Simulation summary

At the CCSD(T)//ωB97X-D3(BJ) level, dissociative ionization of gaseous SeBr(NH2) into Se(NH2) + Br⁺ + 2 e⁻ by electron impact (remark: not checked against measurements) shows a 0 K thermochemical threshold energy of 13.74 eV.
At the ωB97M-V//ωB97X-D3(BJ) level, the gas-phase dissociative electron attachment e⁻ + Ge(OH)(OtBu) → Ge(OtBu)⁻ + OH (remark: not checked against measurements) shows a 0 K thermochemical threshold energy of 3.90 eV.
At the CCSD(T)//ωB97X-D3(BJ) level, the gas-phase ion-pair formation e⁻ + SbF2Br → SbFBr⁺ + F⁻ + e⁻ (remark: not checked against measurements) shows a 0 K thermochemical threshold energy of 9.76 eV.
At the r²SCAN-D4//ωB97X-D3(BJ) level, the gas-phase dissociative electron attachment e⁻ + ZnEt(SMe) → ZnEt⁻ + SMe (remark: not checked against measurements) shows a 0 K thermochemical threshold energy of 2.55 eV.